First-principles data

Crystal  Symmetry  expt.  Functional  Remark  Result
rhombohedral bismuth iron oxide  R3c, no. 161  BiFeO3 (perovskite): saturation moment per atom 0.01 μB (in a saturating field, 5 K, weak ferromagnetism of canted antiferromagnet, epitaxial film, SQUID magnetometry)  DFT-r2SCAN  not the ground state  net magnetic moment μ 1.00 μ_B/atom
Bi₂TeSSe  Pm, no. 6  -  MACE-MPA-0+D3(BJ) (machine-learned potential)  -  mean atomic volume 29.4 Å^3/atom